Simulation summary

LAK + a wind-force scattering model predicts that the vacancy-mediated Cu self-diffusion jump in CuAl (C2/m, no. 12) (Cu(2a) → Cu(4i) jump, d = 2.54 Å, fractional displacement (0.26, 0, 0.24), 4i site with nearest neighbor Al at 2.38 Å, β = 125°) (remark: the same calculation in r2SCAN missed its lab check) has a wind effective valence times resistivity, K, with the current parallel to the atomic jump (negative sign for a wind force along the electron flow) of -86 μΩ cm.

LAK + a wind-force scattering model gives the vacancy-mediated Mo self-diffusion jump in Mo (Im-3m, no. 229) (jump vector (0.5, 0.5, 0.5) in fractional coordinates, jump length 2.73 Å) (remark: the same calculation in r2SCAN missed its lab check; its sign is often wrong in transition metals) a wind effective valence times resistivity, K, with the current parallel to the atomic jump (negative sign for a wind force along the electron flow) of 64 μΩ cm.

PBEsol + a wind-force scattering model predicts that the impurity-diffusion jump of one silver atom into a neighboring tungsten vacancy in W (Im-3m, no. 229) (jump vector (0.5, 0.5, 0.5) in fractional coordinates, jump length 2.74 Å) (remark: the same calculation in r2SCAN missed its lab check; its sign is often wrong in transition metals) has a wind effective valence times resistivity, K, with the current parallel to the atomic jump (negative sign for a wind force along the electron flow) of -73 μΩ cm.

PBEsol + a wind-force scattering model gives the vacancy-mediated Ti self-diffusion jump in TiSi2 (Cmcm, no. 63) (jump vector (0, -0.21, 0.5) in fractional coordinates, jump length 3.31 Å) (remark: the same calculation in r2SCAN missed its lab check; its sign is often wrong in transition metals) a wind effective valence times resistivity, K, with the current parallel to the atomic jump (negative sign for a wind force along the electron flow) of 291 μΩ cm.

RPBE + a wind-force scattering model predicts that the vacancy-mediated Rh self-diffusion jump in Rh (Fm-3m, no. 225) (jump vector (0, 0.5, 0.5) in fractional coordinates, jump length 2.69 Å) (remark: the same calculation in r2SCAN missed its lab check; the calculated sign isn't robust; its sign is often wrong in transition metals) has a wind effective valence times resistivity, K, with the current parallel to the atomic jump (negative sign for a wind force along the electron flow) of -11 μΩ cm.

r2SCAN + a wind-force scattering model predicts that the impurity-diffusion jump of one copper atom into a neighboring ruthenium vacancy in Ru (P63/mmc, no. 194) (jump vector (0.33, 0.67, 0.5) in fractional coordinates, jump length 2.64 Å) (remark: this method missed its lab check; the calculated sign isn't robust; its sign is often wrong in transition metals) has a wind effective valence times resistivity, K, with the current parallel to the atomic jump (negative sign for a wind force along the electron flow) of 19 μΩ cm, a wind effective valence multiplied by resistivity, K, for current flow parallel to c (negative sign for a wind force along the electron flow) of 16 μΩ cm and an electron-wind coefficient K, wind effective charge times resistivity, for current perpendicular to c (negative for a force along the electron flow) of 24 μΩ cm.

PBEsol + a wind-force scattering model predicts that the vacancy-mediated Si self-diffusion jump in Rh2Si (Pnma, no. 62) (jump vector (0.45, -0.5, 0.21) in fractional coordinates, jump length 3.5 Å) (remark: the same calculation in r2SCAN missed its lab check; its sign is often wrong in transition metals) has a wind effective valence times resistivity, K, with the current parallel to the atomic jump (negative sign for a wind force along the electron flow) of 107 μΩ cm.